With HSE, we obtain for Sr2ThAg2S5 [C2/m] (remark: without LO-TO splitting) a highest zone-center phonon frequency of 299 cm-1.

Calculations on ordered In₀.₈Ga₀.₂P₀.₈Sb₀.₂ [Imm2] (at 1.5 GPa) with GGA-PBEsol (remark: without LO-TO splitting) yield a highest zone-center phonon frequency of 334 cm-1.